Computed values

1. WIrRh in P21/m, (010) surface, 8.7 Å film: mBEEF (remark: doubtful: it includes the strain energy of another functional's geometry) surface energy 2.69 J/m²
2. Pd2In3 in P-3m1: LDA density of states within about 0.4 eV of the Fermi level 0.295 states/eV per atom
3. GeBi2Se4 in R3m: rev-vdW-DF2 formation energy -0.32 eV per atom
4. TiCoNiGa in F-43m, Mo at the Ti position, 1 out of 8: r²SCAN density of states within about 0.4 eV of the Fermi level 0.411 states/eV per atom, spin polarisation near the Fermi level -7.58 %, net spin moment of the cell 17.1 μB, largest spin moment on one atom 1.493 μB
5. WMoS3Se, sheet: mTASK (remark: doubtful) ionization energy 5.86 eV
6. BaHfP2O8 in C2/m, Ge at the P position, 1 out of 6: r²SCAN lattice constant a 8.757 Å, lattice constant b 5.395 Å, lattice constant c 7.773 Å, mean distance from the doped site to its 4 nearest neighbours 1.745 Å, change in volume per atom 2.634 %
7. RbNaCuP in P21/m: HSE06 formation energy -0.38 eV per atom
8. cobalt(II) oxide (CoO) in P63mc, (10-10) surface, 4.7 Å thick film: r²SCAN (remark: not the ground state) magnetic moment 1.35 μB per atom
9. monoclinic indium vanadate in C2/m, Hf at the In position (site 2 of 2), 1 out of 4: r2SCAN+D3(BJ)-ATM theoretical widest gap near the Fermi level 2.844 eV, theoretical gap between filled and empty levels 0.000 eV
10. ZrCuGe in Pnma, (001) surface, 14.6 Å film: HISS (remark: doubtful: it includes the strain energy of another functional's geometry) surface energy 2.29 J/m²
11. Ti2PtCuAl2 in P-6m2, (11-20) surface, 8.7 Å thick film: PBEsol surface energy 1.93 J/m²
12. SrCaPb2Te4 in P2/m: HSE06 theoretical band gap 2.07 eV
13. gamma-pentaniobium trisilicide, Ga at the Si position, 1 out of 12: r²SCAN substitution energy 0.73 eV
14. rutile-type ruthenium dioxide, (100) surface, 6.7 Å thick film: LDA work function 6.00 eV; vs measured: RuO2 (P42/mnm): work function 4.95 eV (uniformly oxidised above 600 C)
15. Y2NiAl8 in P4/mmm, neutral Y vacancy, 33-atom cell, from the pure elements: HSE06 (remark: doubtful: it includes the strain energy of another functional's geometry) formation energy 2.73 eV
16. MoSi2-type Ti2Pd in I4/mmm, (101) surface, 11.8 Å film: HSE06 density of states within about 0.2 eV of the Fermi level 0.645 states/eV per atom
17. Rb2CoF6 in Fm-3m: r²SCAN largest spin moment on one atom 3.468 μB
18. BaSr2O3 in Immm, (100) surface, 9.2 Å thick film: LDA ionization energy 3.24 eV
19. germanium carbide (GeC) in P2/m, neutral C vacancy (site 2 of 2), calculated in a cell of 32 atoms: rVV10 mean outward shift of the defect site's first shell of neighbours -0.140 Å, largest shift of a host atom 0.278 Å
20. HfV2P in Cmcm, (100) surface, 6.7 Å film: r²SCAN work function 3.56 eV
21. Ti2RhNiSb2 in R3m: r2SCAN+rVV10 density of states within about 0.4 eV of the Fermi level 0.832 states/eV per atom
22. In4AlAsSb4 in Imm2, Ge at the Sb position (site 2 of 4), 1 out of 12: HSE06 theoretical widest gap near the Fermi level 0.379 eV, theoretical gap between filled and empty levels 0.000 eV
23. CaPb2Te3 in Immm, (010) surface, 16.0 Å film: HSE12 ionization energy 4.94 eV
24. AuTeH in P-1, neutral H vacancy, 36-atom cell, from the pure elements: PET-MAD-S 1.6 (machine-learned potential) (remark: doubtful: it includes the strain energy of another functional's geometry) formation energy 1.01 eV
25. Sn4SeTe3 in Cmmm, neutral Se-on-Te antisite (site 2 of 2), 32-atom cell: HSE06 theoretical gap between filled and empty levels 0.000 eV
26. Cr5Al in Cmmm, (010) surface, 12.1 Å thick film: PBEsol (remark: doubtful) work function 4.88 eV
27. Al5As3Se3 in Pm, neutral As interstitial, calculated in a cell of 33 atoms: mBJ theoretical widest gap near the Fermi level 0.728 eV, theoretical gap between filled and empty levels 0.500 eV
28. ZnIn2SnO6 in R3, Bi at the Sn position, 1 out of 7: LDA (remark: doubtful: it includes the strain energy of another functional's geometry) substitution energy 2.64 eV
29. Hf3Ti3C2N4 in P4mm, Se at the N position (site 3 of 4), 1 out of 16: PBEsol density of states within about 0.4 eV of the Fermi level 0.255 states/eV per atom
30. Ba5Al5Si in P-6m2, neutral Ba vacancy (16-fold site), calculated in a cell of 44 atoms: r2SCAN+D4+SOC density of states within about 0.4 eV of the Fermi level 0.509 states/eV per atom
31. Y2PdAu3Ga4 in P-4m2, neutral Au vacancy (5-fold site), calculated in a cell of 30 atoms: HISS density of states within about 0.4 eV of the Fermi level 0.385 states/eV per atom
32. Mg2Cd2HgSeTe4 in C2: PBEsol+D3 theoretical band gap 1.13 eV